Simulation summary

| crystal | space group | method | result |
|---|---|---|---|
| ScAgBaTe3 | P2_1/m | r²SCAN+rVV10 | elastic constant (C46) -1.5 GPa |
| Ag5PO4F2 | Amm2 | r2SCAN | distance to the next valence band 0.37 eV |
| Ga2WTi3 | P4/mmm | r2SCAN | absorption of a small sphere in water (400 to 700 nm) 11 μm²/μm³; absorption of a small sphere in water (700 to 1350 nm) 3.5 μm²/μm³ |
| Hf2NiPdCu2Al2 | P-4m2 | r2SCAN | width of hyperbolic range 0.00 eV; mean interband ε2 from 800 to 2500 nm 31 |